{"compound": "SiGe (F-43m) with 6.25% of the Si atoms replaced by Al (1.5×10²¹ cm⁻³)", "system": "ordered-alloy model without spin-orbit coupling, periodic arrangement of neutral dopant atoms, undoped bulk r2SCAN cell dimensions", "method": "r2SCAN meta-GGA", "remark": "not checked against measurements", "EV − EF [eV]": 0.415, "CBM position above EF [eV]": 1.122}